Calculated properties

Task: estimate the r2SCAN result for LuY3Te4 (space group Pm-3m).
Answer: magnetic moment 0.00 μB per atom

Q: What does r2SCAN give for Li2RuSi (space group R-3m)?
A: The magnetic moment is 0.00 μB per atom.

Task: estimate the r2SCAN+rVV10 result for Li4BaCd (space group P-3m1).
Answer: magnetic moment 0.00 μB per atom

Task: estimate the HSE06 result for ZnPtUO6 (space group P312).
Answer: magnetic moment 0.00 μB per atom

Q: What does r2SCAN give for ScRh2Zn3 (space group P-3m1)?
A: The magnetic moment is 0.00 μB per atom.

Task: estimate the r2SCAN result for NiZrSe2 (space group P21/m).
Answer: magnetic moment 0.00 μB per atom

Q: What does r2SCAN give for Cs3Na3Lu2F12 (space group Ia-3d)?
A: The magnetic moment is 0.00 μB per atom.

Q: What does r2SCAN give for Ni3GaAl2 (space group P6/mmm)?
A: The magnetic moment is 0.00 μB per atom.

Q: What does r2SCAN give for SrCoSi3 (space group I4mm)?
A: The magnetic moment is 0.00 μB per atom.

Q: What does r2SCAN+D4 give for Ac2Te3Cl (space group P21/c)?
A: The magnetic moment is 0.00 μB per atom.

Task: estimate the HSE06 result for CsTa(BO3)2 (space group R-3m).
Answer: magnetic moment 0.00 μB per atom

Task: estimate the r2SCAN result for ScTaS4 (space group P2).
Answer: magnetic moment 0.00 μB per atom

Task: estimate the r2SCAN result for LiYZn2 (space group Fm-3m).
Answer: magnetic moment 0.00 μB per atom

Q: What does r2SCAN give for Ca2BN2(N3) (space group R-3m)?
A: The magnetic moment is 0.00 μB per atom.

Task: estimate the r2SCAN result for Y2H5 (space group P4/mmm).
Answer: magnetic moment 0.00 μB per atom

Task: estimate the r2SCAN+rVV10 result for AcH3 (space group P63/m).
Answer: magnetic moment 0.00 μB per atom